DFT results

[LAK on r²SCAN geometries] a-InGaZnO4, O atom (bonded to 1 In, 1 Ga and 2 Zn; 3.44 Å from the defect) at an O vacancy (charge +2; the missing O was bonded to 2 In, 1 Ga and 1 Zn; nearest metals Zn at 2.5 Å, In at 2.5 Å, Ga at 2.7 Å, In at 2.8 Å and Zn at 3.1 Å) (remark: such values missed their lab check; a learned potential made the glass; the sign means little, as η is near 1): C_Q (e²qQ/h) of ¹⁷O = -2.89 MHz